Computed values

[HSE06] cubic BAs, Ag-on-B substitution (Ag_B): shortest Ag–As bond length, q = -2 = 2.31 Å, off-centre displacement of the Ag atom at charge -2 = 0.06 Å